DFT results

rhombohedral Fe-Pt-Ni compound Fe<sub>3</sub>PtNi<sub>4</sub> in R-3m, neutral iron-on-platinum antisite defect, supercell of 32 atoms by r²SCAN → near-Fermi-level density of states (DOS, window half-width ≈ 0.4 eV) 0.773 states/eV per atom, spin polarisation near the Fermi level -67.42 %, net spin magnetic moment per cell 51.61 μ_B, maximum site-projected spin moment 3.088 μ_B